We ran r2SCAN on HSE06 geometries on Al_Hf-H_i in monoclinic HfO2 (charge +1, spin 1/2, about C1 symmetry, nucleus: Hf with 7 O at 2.02 to 2.25 Å, 2.2 Å from the atom with the most spin) (remark: a lower, rearranged state exists; the isotropic part lacks core polarization) and found that its isotropic hyperfine coupling constant of ¹⁷⁷Hf is -13.0 MHz and its ¹⁷⁷Hf anisotropic hyperfine parameter b (A∥ = a + 2b) is 0.70 MHz.